According to DFT-r2SCAN, the (112) facet of orthorhombic PdRhP (space group Pnma) has a workfunction of 4.94 eV. At the DFT-r2SCAN level, the (1-14) facet of triclinic Ta₂Ti₂Sc₉C₁₁ (space group P-1) shows a workfunction of 3.87 eV. According to DFT-PBEsol, the (110) facet of tetragonal RhAcSi₃ (space group I4mm) has a workfunction of 3.86 eV. At the DFT-r2SCAN level, the (110) surface of ScGa2Al (space group P4/mmm) shows a workfunction of 4.10 eV. According to DFT-r2SCAN, the (111) facet of orthorhombic Ti₃O (space group Pmma) has a workfunction of 3.83 eV. According to DFT-r2SCAN, the (311) surface of MnFeB (space group Fmmm) has a workfunction of 4.44 eV. At the DFT-r2SCAN level, the (11-20) facet of hexagonal Zn₃Zr (space group P6₃/mmc) shows a workfunction of 4.36 eV. According to DFT-r2SCAN, the (111) facet of Heusler GaTaCo₂ has a workfunction of 4.75 eV. According to DFT-r2SCAN, the (111) facet of orthorhombic Al₃Co (space group Pnma) (NM calculation) has a workfunction of 4.04 eV. According to DFT-r2SCAN, the (011) facet of monoclinic Ir₂TbP (space group P2₁/c) has a workfunction of 3.03 eV. According to DFT-r2SCAN, the (110) facet of tetragonal IrTbP (space group I4₁md) has a workfunction of 3.85 eV. According to DFT-r2SCAN, the (110) facet of orthorhombic ZnCu₂Ir (space group Cmcm) has a workfunction of 4.81 eV. At the DFT-r2SCAN level, the (0001) facet of trigonal Ta₂Hf₃N₆ (space group P-3m1) shows a workfunction of 4.98 eV. At the r2SCAN+rVV10 level, the (001) surface of BaY4Sn4Se (space group Pmmn) shows a workfunction of 1.61 eV. At the DFT-r2SCAN level, the (312) facet of orthorhombic Ga₃Ta₂Zr₃C (space group Cmcm) shows a workfunction of 3.77 eV. At the r2SCAN+rVV10 level, the (001) facet of tetragonal Al₁₂Cs₃O₅N₉ (space group P-42m) shows a workfunction of 1.78 eV. At the DFT-r2SCAN level, the (100) surface of La3BC2N (space group Cmcm) shows a workfunction of 2.04 eV. According to DFT-r2SCAN, the (113) facet of tetragonal SnRu₄Hf₂Ge (space group P4/mmm) has a workfunction of 4.05 eV. According to r2SCAN+rVV10, the (001) facet of tetragonal La₂BaO₂ (space group I4/mmm) has a workfunction of 2.32 eV. At the r2SCAN+rVV10 level, the (100) facet of triclinic Ir₂RuPdTe₈ (space group P-1) shows a workfunction of 4.92 eV. According to DFT-r2SCAN, the (0001) facet of rhombohedral MoTi₂N₃ (space group R-3m) has a workfunction of 5.82 eV. According to DFT-r2SCAN, the (0001) facet of trigonal Sn₄Ni₂Te (space group P-3m1) (NM calculation) has a workfunction of 4.77 eV. According to DFT-r2SCAN, the (112) facet of tetragonal Zn₃Pt (space group I4/mmm) has a workfunction of 4.51 eV. At the DFT-r2SCAN level, the (104) facet of tetragonal Ni₂MgAs₂ (space group I4/mmm) (NM calculation) shows a workfunction of 4.55 eV. At the DFT-r2SCAN level, the (0001) facet of rhombohedral Ga₄Co₅As₂ (space group R-3m) shows a workfunction of 4.90 eV. At the DFT-PBEsol level, the (111) facet of MnP-type NiSi (space group Pnma) (NM calculation) shows a workfunction of 4.76 eV. In experiments on NiSi (Pnma), the work function is 4.84 eV (approximate value). At the DFT-r2SCAN level, the (100) surface of Y3Pt4Al7 (space group C2/m) shows a workfunction of 3.50 eV. At the DFT-r2SCAN level, the (123) facet of orthorhombic CoTc₂MoTh₂Si₄ (space group Ibam) shows a workfunction of 4.00 eV. According to DFT-r2SCAN, the (10-11) surface of Sc4Cu7Be (space group P-3m1) has a workfunction of 3.16 eV. According to DFT-r2SCAN, the (01-18) facet of rhombohedral Zr₂ScN₂ (space group R-3m) has a workfunction of 3.04 eV. According to DFT-r2SCAN, the (100) facet of tetragonal Mo₅Si₃ (space group I4/mcm) has a workfunction of 4.07 eV. At the DFT-r2SCAN level, the (11-1) surface of MgIrO4 (space group P21/c) shows a workfunction of 6.76 eV.